## strontium iridium indium germanide Sr3IrIn3Ge2 [P-62m]
DFT (r2SCAN) results
states at the Fermi level per eV per atom of its element (Sr 4d): 0.58
states at the Fermi level per eV per atom of its element (Ir 5d): 0.75
states at the Fermi level per eV per atom of its element (In 5s): 0.080
states at the Fermi level per eV per atom of its element (In 5p): 0.67
states at the Fermi level per eV per atom of its element (Ge 4s): 0.019
states at the Fermi level per eV per atom of its element (Ge 4p): 0.57

## MgHfIn intermetallic [P63/mmc]
DFT (r2SCAN) results
computed band gap: 0.0 eV

## BaFeP [P4/nmm]
r²SCAN+rVV10 results
resistivity times mean free path along worst axis: 65.5 ×10⁻¹⁶ Ω m²

## beta-BeCl2
DFT (r2SCAN) results
hole mass (in the ab plane): 6.3 m_e
hole mass (along c): 36 m_e

## Mn2Rb3Br2Cl5 [I4/mmm]
r²SCAN+U+rVV10 results
energy above hull: 0.0 meV/atom
density: 3.43 g/cm³

## MoKH2Br8 [P-1]
r²SCAN+U+rVV10 results
hole mass (at 13° from a): 0.64 m_e
hole mass (at 18° from the normal to the ac plane): 2.3 m_e
hole mass (at 5° from the normal to the ab plane): 10 m_e

## Zr4ON3F5 [P21/c]
DFT (r2SCAN) results
hole mass (along b): 0.51 m_e
hole mass (along a): 4.9 m_e
hole mass (along c): 31 m_e

## barium lanthanum scandium oxide BaLaScO4 [I4mm]
DFT (r2SCAN) results
gap slope with pressure: -13.6 meV/GPa
computed gap slope with log volume: 1.73 eV
computed least direct gap slope with log volume: 1.03 eV
hydrostatic bulk modulus: 127 GPa

## tantalum molybdenum boride Ta3Mo3B4 [Amm2]
DFT (r2SCAN) results
shear modulus: 206 GPa
Young's modulus: 502 GPa
Poisson ratio: 0.22
density: 12.2 g/cm³
hydrostatic bulk modulus: 298 GPa
universal anisotropy index: 0.07

## MgSnB2O6 [R-3]
DFT (r2SCAN) results
bulk modulus: 154 GPa

## HfK2TeO6 [Fm-3m]
r²SCAN + SOC results
valence split off energy: 0.019 eV
valence spin splitting: 0.00 meV
valence spin splitting coefficient α: 0.00 eV Å
conduction spin splitting: 0.00 meV
conduction spin splitting coefficient α: 0.00 eV Å

## SmZnTl intermetallic [P63/mmc]
DFT (r2SCAN) results
width of hyperbolic range: 0.00 eV
mean interband ε2 from 800 to 2500 nm: 36

## Ca2ScAlS5 [Cmc21]
DFT (r2SCAN) results
volume: 21 Å³ per atom

## Sc3ZrIn4 intermetallic [Pmma]
DFT (r2SCAN) results
states at the Fermi level: 0.52 per eV per atom

## sodium lithium nickel fluoride Na2Li2NiF6 [P-31m]
hybrid DFT (HSE06) results
sizes of the largest moments within atomic spheres (Ni): 1.77 μB

## Sr3LaZn4 intermetallic [P4/mmm]
DFT (r2SCAN) results
states at the Fermi level per eV per atom of its element (Sr 4d): 0.72
states at the Fermi level per eV per atom of its element (La 5d): 0.89
states at the Fermi level per eV per atom of its element (La 4f): 0.14
states at the Fermi level per eV per atom of its element (Zn 3d): 0.006